First-principles data

r2SCAN molecular dynamics run on fluorinated (-111) surface of monoclinic HfO2 with 18.3 fluorine atoms per square nanometer, one impact of a neutral 50 eV Ar atom, normal incidence at 0 K, aimed 0.1 Å off the highest Hf, the path missing an F 1.8 Å above the top by 0.54 Å and a top-level Hf by 0.10 Å (remark: not checked against measurements; one trajectory, not a mean) finished: exit angle of the F ejected from the front (from the normal) = 46 degrees, Ar reflection angle (from the surface normal) = 54 deg, deflection angle of the reflected Ar from its incoming direction = 126 deg